Calculated properties

Meep, on r2SCAN with the gap of HSE06 predicts that Sc<sub>2</sub>Zr<sub>2</sub>O<sub>7</sub> (scandium zirconium oxide) in #12 has an efficiency of a flat lens's zone at 365 nm of 53 %.
Meep, on r2SCAN with the gap of HSE06 predicts that PbGeO<sub>3</sub> in #148 has an efficiency of a flat lens's zone at 365 nm of 60.9 %.
Meep, on r2SCAN with the gap of HSE06 predicts that La<sub>4</sub>CaSi<sub>3</sub>O<sub>13</sub> in #173 has an efficiency of a flat lens's zone at 365 nm of 42.3 %.
Meep, on r2SCAN with the gap of HSE06 gives Ba<sub>2</sub>Sc<sub>2</sub>O<sub>5</sub> (barium scandium oxide) in #55 an efficiency of a flat lens's zone at 365 nm of 60.7 %.
Meep, on r2SCAN with the gap of HSE06 gives K<sub>2</sub>TeO<sub>3</sub> in #147 an efficiency of a flat lens's zone at 365 nm of 36.9 %.
Meep, on r2SCAN with the gap of HSE06 gives orthorhombic CaHfO3 in Pnma an efficiency of a flat lens's zone at 365 nm of 56.1 %.
Meep, on r2SCAN with the gap of HSE06 predicts that β-Sr<sub>2</sub>SiO<sub>4</sub> has an efficiency of a flat lens's zone at 365 nm of 33.4 %.
Meep, on r2SCAN with the gap of HSE06 predicts that cubic TaKO<sub>3</sub> has an efficiency of a flat lens's zone at 365 nm of 76.9 %.
Meep, on r2SCAN with the gap of HSE06 gives ABW-type AlRbSiO<sub>4</sub> an efficiency of a flat lens's zone at 365 nm of 18.6 %.